Computed values

* a single W adatom on Cu(111) with Sn in a quarter of its top layer: PBEsol (remark: the same calculation in r2SCAN+rVV10 missed its lab check on metal adatoms; the adatom is metastable, as it's lower once it enters or rearranges the surface; functionals disagree on its spin; the added element's arrangement is assumed) E_ads (vs. isolated atom, negative = bound) -4.376 eV